Within DFT (PBEsol), TaWMoN3 (P-6m2) is found to have a volume per atom of 10.2 Å^3/atom.
Within r2SCAN meta-GGA, cubic spinel germanium nitride (-0.75% biaxial strain parallel to (001)) is found to have a volume per atom of 9.8 Å^3/atom.